crystal & symmetry & case & theory & remark & formation energy [eV atom⁻¹] & lab value \\
\hline
ordered Zr$_{0.2}$Ti$_{0.8}$N & R$\bar{3}$m, #166 & - & DFT-PBEsol & - & -1.9 & - \\
WMoTe4 & P21/m & - & PET-OMat-S (machine-learned potential) & doubtful: it includes the strain energy of another functional's geometry & -0.2 & - \\
PbCdTe$_2$ & Pmn2$_1$, #31 & - & rev-vdW-DF2 & - & -0.2 & - \\
PdPtS2 & Pmmm & Pmmm order with 33% unlike pairs & MACE-MPA-0 (machine-learned potential) & - & -0.4 & - \\
YGaO$_3$ & P6$_3$/mmc, #194 & - & MACE-MPA-0 (machine-learned potential) & - & -2.9 & - \\
rutile TiO$_2$ & - & - & MACE-MPA-0+D3(BJ) (machine-learned potential) & - & -3.2 & formation enthalpy = -218 kcal/mol (rutile, 298 K) \\
KAl$_4$O$_6$I & P6/mmm, #191 & - & MACE-MPA-0 (machine-learned potential) & - & -2.4 & - \\
PbP & C2/m & - & LAK & doubtful: it includes the strain energy of another functional's geometry & 0.1 & - \\